BaSr3Si4N8 (Cm), +3% biaxial strain in the (001) plane, other dimensions held / revPBE+D3(BJ) / hole mass (harmonic mean over directions) 0.841 m_e
HfZrNi2Sn2 (R3m) / LDA / hole mass (harmonic mean over directions) 0.589 m_e
orthorhombic MgSiN2, +2% equibiaxial strain in (010) / PBEsol / hole mass (harmonic mean over directions) 1.449 m_e / energy relative to the unstrained cell 7.485 meV/atom / mean in-plane stress, positive in tension 5.664 GPa
ordered Hf0.75Zr0.25O2 (P4/mmm) / PBEsol (remark: doubtful) / hole mass (harmonic mean over directions) 0.706 m_e
Mg3Zn2Cd3Te8 (Pm) / rSCAN / hole mass (harmonic mean over directions) 0.342 m_e
rock-salt KBr (Fm-3m) / LDA / hole mass (harmonic mean over directions) 1.324 m_e
Li4AgBr5 (I4/mmm) / PBEsol / hole mass (harmonic mean over directions) 0.508 m_e
NbOBrI, nanosheet, biaxially strained in plane by +0.75% / PBE / hole mass (harmonic mean over directions) 3.102 m_e / energy relative to the unstrained cell 0.820 meV/atom / mean in-plane stress, positive in tension 0.493 N/m
ZrSi7C8 (Pm) / GFN1-xTB (tight binding) (remark: doubtful) / hole mass (harmonic mean over directions) 4.258 m_e
ordered Ti0.5Hf0.5O2 (Cmmm), -0.8% equibiaxial strain in (001) / PBEsol / hole mass (harmonic mean over directions) 1.896 m_e / energy relative to the unstrained cell 1.896 meV/atom / mean in-plane stress, positive in tension -3.106 GPa
CdMgSSe (Pmm2) / r2SCAN / hole mass (harmonic mean over directions) 0.473 m_e
CsTlCl3 (Fm-3m), uniaxial strain ε = +2% along [110] / PBEsol (remark: doubtful) / hole mass (harmonic mean over directions) 0.570 m_e